According to MACE-MPA-0 (machine-learned potential), a Ru-for-Pt substitution in B20 AlPt (1 of 16 replaced) has a substitution energy of 0.79 eV.
At the r2SCAN meta-GGA level, the (100) surface of RuSr2LiO6 (I4/m, no. 87) (d_slab = 10.9 Å) shows a surface energy of 0.93 J/m².
According to HISS, the (110) surface of TiZr4C5 (I4/mmm, no. 139) (d_slab = 4.6 Å) has a density of states within about 0.2 eV of the Fermi level of 0.040 states/eV per atom.
At the PET-MAD-S 1.6 (machine-learned potential) level, GaPtNb6 (I4/mmm, no. 139) shows a lowest optical phonon at the zone centre (negative if imaginary) of 60.75 cm⁻¹.
At the r2SCAN meta-GGA level, Ga2ScAlO6 (R3) shows a formation energy of -2.82 eV per atom.
At the HSE06 hybrid DFT level, an As-for-P substitution in Cr4GeC2P (P-6m2, no. 187) (1 of 4 replaced) (remark: doubtful: it includes the strain energy of another functional's geometry) shows a substitution energy of 1.14 eV.
According to DFT (PBEsol), a neutral vacancy on the Bi sublattice in BiMg8 (I4/mmm, no. 139) (cell size N_atoms = 72) has a density of states within about 0.4 eV of the Fermi level of 0.414 states/eV per atom.
According to r²SCAN+SOC, the (110) surface of AlRu4Ta2Ti (P4/mmm, no. 123) (d_slab = 10.9 Å) (remark: doubtful: it includes the strain energy of another functional's geometry) has a surface energy of 2.41 J/m².
At the HISS level, a neutral Pd-on-Y antisite in YScPd2 (Fm-3m) (32-atom cell) shows a density of states within about 0.4 eV of the Fermi level of 0.485 states/eV per atom.
According to PBEsol+DMFT, Ni substituting for Ga in D03 Fe3Ga (Fm-3m) (12.5% Ni) has a largest lasting moment of a d shell in the paramagnet of 2.268 μB and a largest instantaneous moment of a d shell of 2.571 μB.
According to optB88-vdW, TiSi3C4 (Cm, no. 8) has a hole mass (harmonic mean over directions) of 1.264 m_e.
According to HSEsol, a vanadium-for-Ti substitution in Al5CuTi (R3m, no. 160) (1 of 4 replaced) has a density of states within about 0.4 eV of the Fermi level of 0.463 states/eV per atom.
According to DFT (PBEsol), a neutral Zn vacancy in SrPt4ZnSb (P-1) (42-atom cell) has a density of states within about 0.4 eV of the Fermi level of 0.325 states/eV per atom.
At the r2SCAN meta-GGA level, the (100) surface of PdPt2Ti2 (P4/mbm, no. 127) (d_slab = 7.3 Å) shows a mean distance to the nearest neighbour of 2.594 Å, a distance between the film's outermost nuclei of 5.919 Å and a shortest distance between two atoms of 2.572 Å.
According to r2SCAN meta-GGA, a Si-for-As substitution in Ga2In2AsSb3 (P3m1, no. 156) (1 of 4 replaced) has a lattice constant a of 4.367 Å, a lattice constant c of 14.65 Å, a mean distance from the doped site to its 4 nearest neighbours of 2.529 Å and a change in volume per atom of -0.810 %.
At the DFT (PBEsol) level, a neutral vacancy on the As sublattice (site 2 of 3) in Pt3MnLa2As4 (P-4m2, no. 115) (cell size N_atoms = 30) (remark: not the ground state) shows a density of states within about 0.4 eV of the Fermi level of 0.508 states/eV per atom, a spin polarisation near the Fermi level of -23.61 %, a net spin moment of the cell of 11.89 μB and a largest spin moment on one atom of 3.535 μB.
According to DFT (PBEsol), the (100) surface of TiCo2NiSi2 (Pmn21) (3.6 Å film) has an ionization potential of 3.93 eV.
At the r²SCAN+SOC level, a neutral vacancy on the Ba sublattice (13-fold site) in GaAg2Ba4 (R-3m, no. 166) (cell size N_atoms = 28) shows a density of states within about 0.4 eV of the Fermi level of 0.809 states/eV per atom.
At the r2SCAN meta-GGA level, a Ga-for-Sn substitution in SnTi3 (Pm-3m, no. 221) (1 of 8 replaced) shows a lattice constant a of 4.137 Å, a mean distance from the doped site to its 12 nearest neighbours of 2.864 Å and a change in volume per atom of -1.281 %.
At the HSE06 hybrid DFT level, the (10-11) surface of PbCdO3 (R-3, no. 148) (d_slab = 9.3 Å) shows an electron affinity of 5.86 eV.
At the r²SCAN+SOC level, a Ga-for-Al substitution (site 4 of 4) in Al8Mg3Ca (P3m1, no. 156) (1 of 24 replaced) (remark: doubtful: it includes the strain energy of another functional's geometry) shows a substitution energy of -0.15 eV.
According to r2SCAN meta-GGA, a Ti-for-Zr substitution in NbZr4C4 (I4/m, no. 87) (1 of 16 replaced) has a lattice constant a of 7.311 Å, a lattice constant c of 4.700 Å, a mean distance from the doped site to its 5 nearest neighbours of 2.256 Å and a change in volume per atom of -1.054 %.
According to DFT (PBEsol), Al4AgYGe2 (R-3m, no. 166) has a theoretical band gap of 0.00 eV.
According to HSE06 hybrid DFT, NiTa8B6 (Amm2, no. 38) (close dopant pair) has a density of states within about 0.4 eV of the Fermi level of 0.264 states/eV per atom.